Co (Fm-3m), in tension along [100], other stresses relaxed | PBEsol | lowest phonon frequency (over a small supercell's wavevectors without the translations, negative if imaginary, at 10% tensile strain) 1.93 THz | lowest phonon frequency (over a small supercell's wavevectors without the translations, negative if imaginary, at 12.5% tensile strain) 0.85 THz